Q: What does r2SCAN on HSE06 geometries give for the vacancy–scandium complex (VN–ScAl) in w-AlN (charge 0, spin 1/2, about Cs symmetry, nucleus: Al with 3 N at 1.89 to 1.92 Å, 2.99 Å from the atom with the most spin, mean of 2 alike) (remark: the sign means little, as η is near 1)?
A: The quadrupole coupling constant C$_Q$(²⁷Al) is -4.89 MHz.